monoclinic Ni7Al3 [C2/m, #12], point defect Al_{Ni}^0 (site 2 of 4), 30-site supercell by DFT (r2SCAN) → mean outward relaxation of the nearest neighbours around the defect 0.026 Å, maximum change in position of a host atom 0.205 Å
CuAu-ordered GaAs0.5Sb0.5 [P-4m2, #115], point defect As_{Ga}^0, 32-site supercell by DFT (r2SCAN) → mean outward relaxation of the nearest neighbours around the defect 0.113 Å, maximum change in position of a host atom 0.242 Å
tetragonal Mg2ZrPt3 [P4/mmm, #123], point defect V_{Pt}^0 (next to 8 Mg and 4 Pt), 24-site supercell by DFT (r2SCAN) → mean outward relaxation of the nearest neighbours around the defect -0.013 Å, maximum change in position of a host atom 0.027 Å
Si4Ge3Sn [Cmm2], neutral Ge vacancy (next to 1 Ge, 2 Si and 1 Sn), 32-atom cell by DFT (r2SCAN) → mean outward relaxation of the nearest neighbours around the defect -0.381 Å, maximum change in position of a host atom 1.228 Å
cubic Ir2ZnGa [Fm-3m, #225], point defect V_{Ga}^0, 32-site supercell by DFT (r2SCAN) → mean outward relaxation of the nearest neighbours around the defect 0.002 Å, maximum change in position of a host atom 0.062 Å
tetragonal Mg2IrSi2 [P4/mbm, #127], point defect Si_{Mg}^0, 40-site supercell by DFT (PBEsol) → mean outward relaxation of the nearest neighbours around the defect -0.010 Å, maximum change in position of a host atom 0.862 Å
orthorhombic Co3NiCu4 [Amm2, #38], point defect V_{Cu}^0 (next to 4 Co, 6 Cu and 2 Ni), 32-site supercell by DFT (r2SCAN) → mean outward relaxation of the nearest neighbours around the defect -0.034 Å, maximum change in position of a host atom 0.053 Å
K2SnZrSe4 [P2/m], neutral Se vacancy (next to 3 K, 1 Sn and 2 Zr), 32-atom cell by DFT (r2SCAN) → mean outward relaxation of the nearest neighbours around the defect 0.021 Å, maximum change in position of a host atom 0.628 Å